Computed values

According to r2SCAN meta-GGA, AlN (space group P63mc) (wurtzite structure, in biaxial tension in (0001), equal strains in the plane, free along its normal) has a volume change (at 0.8% biaxial strain) of 1.2 %, a volume change (at 2% biaxial strain) of 2.9 %, a volume change (at 4% biaxial strain) of 5.5 %, a volume change (at 5% biaxial strain) of 6.6 %, a volume change (at 6% biaxial strain) of 7.8 % and a volume change (at 7% biaxial strain) of 8.3 %.